Calculated properties

| compound | case | method | remark | result |
|---|---|---|---|---|
| O vacancy near the interface between amorphous Al2O3 and bixbyite In2O3(001), Al2O3 on top | 2.4 Å into the bixbyite In2O3 from interface 1, total charge +1, reaction: H in the O vacancy → the vacancy + H on a nearby anion | HSE06 + transition-state theory with a kT/h prefactor | one path at one site in one model; the products have a lower arrangement; not checked against measurements | common logarithm of the zero-point-corrected back-reaction rate in s⁻¹ at 125 °C 4.9; common logarithm of the zero-point-corrected back-reaction rate in s⁻¹ at 400 °C 8.4 |
| amorphous Al2O3 film surface with an areal OH density of 7.2/nm² | reaction [C2H3O2]* + MoF6 → F* + [C2H3O2]MoF5* at a full inhibitor layer of acetic acid (bound by AcOH + OH* → C2H3O2* + H2O; 5.4 per nm²), surface cell area 1.11 nm², p = 10 Pa | transition-state theory on r²SCAN+rVV10 | not checked against measurements; from a constrained structure, not a true saddle; one patch of a glass that a learned potential made; other bonds change too; the constraint may raise the top; the product can fall back, so it assumes a further step that takes 1 s; the reference layer relaxed to a lower form; the slab has a lower form; with estimated vibrations | log10(r_net / s⁻¹) per site at 250 °C, competing reactions neglected -26.1; log10(r_net / s⁻¹) per site at 400 °C, competing reactions neglected -23.4; log10(r_net / s⁻¹) per site at 550 °C, competing reactions neglected -21.8 |
| interstitial oxygen in amorphous indium gallium oxide (In:Ga = 1:5) | at a site where it rests at charge 0 as a peroxide ion, with O bonded to Ga at 1.96 Å, Ga at 1.98 Å, and O bonded to In at 2.06 Å, In at 2.26 Å | HSE06 (relaxed in HSE06) | a learned potential made the glass; not checked against measurements, and a related check on crystals missed; one site in one model | effective U of the defect -0.84 eV |
| epitaxial Zn strained to the in-plane lattice of Al(110) | 2 ML thick | r²SCAN+rVV10 | - | WF 4.34 eV; minimum first-layer–substrate Al distance 2.90 angstrom; magnitude of the Hirshfeld spin moment per top-layer atom 0.00 μB |
| hydroxylated α-quartz SiO2(0001) (9.7 geminal OH/nm²) | Sn atom (in C8H26N4Sn; bonded to 4 N, and to O of the surface) of reacted Sn(NMe2)4 (turned into C8H26N4Sn (with H2 from the slab, on O)), 0.70 nm⁻² coverage | r²SCAN ΔSCF on r²SCAN+rVV10 geometries | its lab check passed, but had no case like this; its calibration, in a metal, may not carry over; other products may be lower | Sn 3d5/2 binding energy (referenced to the vacuum level of the adsorbate-free surface, calibrated to one measured line) 492.98 eV |
| amorphous In-Ga-Zn oxide (In:Ga:Zn = 5:1:3) | O vacancy (charge +1; the missing O was bonded to 4 In; nearest metals In at 1.9 Å, In at 2.1 Å, In at 2.1 Å, In at 2.5 Å and Zn at 3.2 Å) | HSE06 on r²SCAN geometries | not checked against measurements; a learned potential made the glass; the structure isn't a minimum in HSE06; it may ionize in a larger cell; this form is never the stable one in HSE06 | standard deviation σ of the entire In, Ga and H hyperfine pattern in ESR 153.0 mT; standard deviation of the full EPR spectrum due to In, Ga and H hyperfine splittings excluding the largest-contributing nucleus 112.7 mT; fractional spin participation ratio in a supercell of approximately 170 atoms 0.097 |
| gas-phase reaction e + MgCl(NH2) → NH2⁺ + MgCl + 2e | - | CCSD(T)//ωB97X-D3(BJ) | not checked against measurements | minimum energy thermochemically required for the reaction at 0 K 14.71 eV |
| the gas-phase dissociative electron attachment e⁻ + BMe2(StBu) → BMe(StBu)⁻ + CH3 | - | B2GP-PLYP-D3(BJ)//ωB97X-D3(BJ) | not checked against measurements | minimum energy thermochemically required for the reaction at 0 K 3.70 eV |
| am-Ga2O3 | O atom (neighbours Ga at 1.97 Å (which has 4 O), Ga at 2.00 Å (5 O), Ga at 2.03 Å (5 O), Ga at 2.24 Å (5 O)), non-defective cell, melt-quench realization 2, spectrum broadened by 1 eV, photon energies calibrated using the experimental ZnO peak | r²SCAN with half a core hole | such values missed their lab check; a learned potential made the glass | leading-edge position of the O K-edge XAS at σ_abs = 0.25 Mb 532.66 eV; intensity-weighted mean energy of the O K-edge absorption (528–548 eV) 539.13 eV; energy of the 1st of 3 peaks in the oxygen K-edge X-ray absorption spectrum 534.3 eV; O K-edge NEXAFS peak energy (2nd peak out of 3) 538.1 eV; oxygen K-edge NEXAFS peak position (3rd peak out of 3) 541.0 eV |
| post-reaction complex of the silylation HfF4 + SiH2Cl2 → Hf(SiHCl2)F3 + HF in the gas phase | calculated as a singlet | ωB97M-V//ωB97X-D3(BJ) | not checked against measurements | enthalpy relative to the separated reactants at 298 K 155.9 kJ/mol |
| interstitial nitrogen at the (114)/[1-10] symmetric tilt boundary in MoSi2 (C11b structure) | 1 solute atom per 0.81 nm² | DFT (r2SCAN) | not checked against measurements; the host has moments that may be an artifact; the fracture surfaces are metastable | Rice-Wang change in work of separation per solute atom, solute at its most stable site on either fracture surface (negative if embrittling) -1.72 eV; work of separation with solute minus that without, per area (solute at the most stable site of either fracture surface) -0.34 J/m^2; free surface segregation energy E_seg (bulk MoSi2 interstitial reference, solute in its lowest-energy site on either fracture surface, exothermic negative) -4.33 eV |
| β-silicon nitride | boron replacing silicon next to phosphorus replacing silicon (B_Si–P_Si), q = 0, point group C1 | DFT (r2SCAN) | - | mean separation of the defect's phosphorus atom from 4 neighbouring nitrogen atoms 1.665 angstrom; mean separation of the defect's boron atom from 3 neighbouring nitrogen atoms 1.587 angstrom; net μ_spin 0 μB |